First-principles data

1. Mg₄S₃Br₂ (space group P-3m1, no. 164): r²SCAN+rVV10 crystallographic density Dx 3.22 g cm⁻³, energy relative to competing phases 6 meV per atom, E_coh 3.86 eV atom⁻¹
2. SiN₂H₂ (space group I-42d, no. 122): DFT (r2SCAN) formation energy per atom -0.79 eV atom⁻¹
3. CoVO₃F (space group Pc, no. 7): r²SCAN+U formation energy per atom -2.15 eV atom⁻¹
4. YCu₃BeS₄ (space group Pc, no. 7): DFT (PBE) net magnetization 0.00 μB/atom
5. Ni4Al5Si (space group P3m1): DFT (r2SCAN) atomic volume 13.2 Å^3/atom
6. PaTcP (space group P63/mmc): DFT (PBEsol) net magnetization 0.00 μB/atom
7. LiCu₃O₄ (space group Pm-3n, no. 223): DFT (r2SCAN) calculated bandgap 0.00 eV
8. Al₃O₃(BO₃) (space group P-3, no. 147): r²SCAN+rVV10 atomic volume 8.7 Å^3/atom
9. ScMnCo2Si2 (space group Pmn21): DFT (r2SCAN) net magnetization 0.68 μB/atom
10. LaYO2I2 (space group Pmma): HSE06+D3 atomic volume 23.7 Å^3/atom
11. ZnMoO₄ (space group P-43m, no. 215): hybrid DFT (HSE06) calculated Eg (direct) 5.33 eV; vs lab value: ZnMoO4 (wolframite, P2/c): band gap 3.22 eV
12. ScAlN₂ (space group P6₃mc, no. 186): hybrid DFT (HSE06) net magnetization 0.00 μB/atom
13. Co₂SnS₄ (space group I-42m, no. 121): DFT (r2SCAN) max. AM spin splitting 0.13 eV, energy of the lowest non-altermagnetic order relative to the lowest altermagnetic order 14.7 meV per magnetic atom
14. Cu₂SiSe₃ (space group Cc, no. 9): hybrid DFT (HSE06) calculated bandgap 1.40 eV
15. Mn2RhIr (space group I4/mmm): DFT (PBE) atomic volume 13.3 Å^3/atom
16. HgNiF₆ (space group R-3, no. 148): DFT (r2SCAN) atomic volume 11.4 Å^3/atom
17. MgZn₃Te₄ (space group I-42m, no. 121): DD-r²SCANH with spin-orbit coupling bandgap difference (lowest direct − fundamental, DD-r2SCANH) 0.00 eV
18. K₃P₇S₁₉ (space group P2₁, no. 4): r²SCAN+rVV10 atomic volume 24.2 Å^3/atom
19. La3Ir4Si4 (space group Immm): DFT (PBE) net magnetization 0.00 μB/atom
20. Ba₂HfReO₆ (space group P4/mmm, no. 123): hybrid DFT (HSE06) site magnetic moment (max.) 1.37 μ_B, magnetization 0.00 T
21. TiWO₄ (space group I4₁md, no. 109): r²SCAN+U site magnetic moment (max.) 0.92 μ_B, magnetization 0.35 T, lowest energy among non-FM spin configurations, referenced to FM 8 meV per magnetic atom
22. Ba₆Cr₅SiO₁₆ (space group Pmn2₁, no. 31): r²SCAN+U crystallographic density Dx 5.74 g cm⁻³, energy relative to competing phases 47 meV per atom
23. SrReRhSi₂ (space group P4/nmm, no. 129): DFT (r2SCAN) G-modulus 49 GPa, tensile modulus 126 GPa
24. Ta₄Co₃Sn₄ (space group P-43m, no. 215), spin-paired calculation: DFT (r2SCAN) atomic volume 18.4 Å^3/atom